When the wolframite-type nickel molybdate(001) surface (4.9 Å film) is calculated with GGA-PBEsol (remark: not the ground state), the average nearest-neighbour interatomic distance is 1.796 Å, the geometric slab thickness excluding atomic radii is 4.355 Å and the minimum nearest-neighbour distance is 1.767 Å.
When the Ru_Fe defect (site 2 of 2) in Mn3Fe4 in R3 (1 in 20) is calculated with r²SCAN (remark: doubtful), the DOS within ~0.4 eV of EF is 0.781 states/eV per atom, the spin polarization around the Fermi energy is -36.56 %, the net μ_spin per cell is 82.3 Bohr magnetons and the maximum spin magnetic moment on a single atom is 3.735 Bohr magnetons.
We ran r²SCAN+rVV10 on CsRbCaH4 in Cmcm and found that its average electron effective mass is 0.81 m_e.
We ran GGA-PBEsol on the neutral Co_Pt defect in CoPtGe2 in P21/m (32-atom cell) and found that its DOS within ~0.4 eV of EF is 0.395 states/eV per atom.
When a neutral P-on-As antisite (site 2 of 5) in In4Al4P3As5 in Cm (32-atom cell, from the pure elements) is calculated with GGA-PBEsol, the E_f is -0.14 eV.
When the Cl_Te defect in Zr2N2Te in P63/mmc (1 in 6) is calculated with PET-MAD-S 1.6 (machine-learned potential), the substitutional energy is -1.70 eV.
When Y2Ir3PtSi4 in C222 is calculated with r²SCAN, the cell parameter a is 5.772 Å, the b is 5.790 Å and the lattice parameter c is 9.981 Å.
We ran GGA-PBEsol on the NbWMo2C2(001) surface in P21 (6.1 Å film) and found that its E_vac − EF is 4.02 eV.
We ran HSE on LuAu4 in I4/m (remark: doubtful: it includes the strain energy of another functional's geometry) and found that its formation energy is -0.60 eV atom⁻¹.
When Ba2AuCuAs2 in P-6m2 is calculated with GGA-PBEsol (remark: without LO-TO splitting), the highest optical phonon frequency at Γ is 174 1/cm.
When ordered Ba1.5Ca0.5Pt3Cu in R3m is calculated with SevenNet-0 (machine-learned potential), the aggregate shear-wave velocity VS is 1.552 km s⁻¹ and the Debye temperature (elastic) is 189.4 K.
We ran rev-vdW-DF2 on diindium pentatelluride in C2/m and found that its calculated bandgap energy is 0.47 eV.
We ran TM on Mg2ZnS2Se in Cmc21 and found that its average electron effective mass is 0.22 m_e.
We ran EV93 on B substituting for Ga (site 1 of 3) in Sc2In3Ga3N8 in P3m1 (1 in 12) and found that its calculated width of the largest electronic gap close to EF is 0.660 eV and its calculated ε(lowest unoccupied) − ε(highest occupied) is 0.660 eV.
When Sr3Zn11 in Immm is calculated with MACE-MPA-0 (machine-learned potential), the shear modulus (VRH average) is 17.19 GPa, the Young's modulus (Voigt–Reuss–Hill average) is 45.45 GPa and the VRH Poisson's ratio is 0.322.
When the Fe8Co2Si(100) surface in C2/m (13.7 Å film) is calculated with HSEsol, the magnetic moment per atom is 2.44 μB/atom.
When the indium oxide(010) surface in Pbcn (8.3 Å film) is calculated with HSE06@PBE, the valence band maximum below the vacuum level is 7.61 eV. Experimentally, In2O3 (Ia-3) has an ionisation energy of 8.15 eV.
When the MgAgSn(110) surface in F-43m (18.2 Å film) is calculated with HSE (remark: doubtful: it includes the strain energy of another functional's geometry), the surface energy is 0.80 J/m2.
We ran AM05 on the neutral F_i defect in CsNaPbF6 in P312 (27-atom cell, from the pure elements) (remark: doubtful: it includes the strain energy of another functional's geometry) and found that its E_f is 0.43 eV.
We ran HLE17 on a neutral Hf vacancy (site 1 of 4) in a sheet of Hf4TiSSe9 (30-atom cell) (remark: doubtful) and found that its E_vac − EF is 7.31 eV.
When a neutral Ga vacancy in defect stannite ZnGa2Se4 in I-42m (35-atom cell) is calculated with r²SCAN (remark: doubtful: the moment doesn't fit the electron count, so bands are partly filled on this k-mesh), the net μ_spin per cell is 2.859 Bohr magnetons and the maximum spin magnetic moment on a single atom is 0.356 Bohr magnetons.
We ran HSE on B substituting for C (next to 2 W) in YWC2 in Pnma (1 in 16) and found that its substitutional energy is 0.51 eV.
When the Si_As defect (6-fold site) in a sheet of arsenic triselenide (6.25% Si) is calculated with HSE, the conduction band minimum below the vacuum level is 4.30 eV.
When the vanadium sesquioxide(100) surface in C2/m (5.0 Å film) is calculated with HSE, the E_vac − EF is 4.40 eV. Measurements on V2O3 (R-3c) find a work function of 4.9 eV (average for clean surface).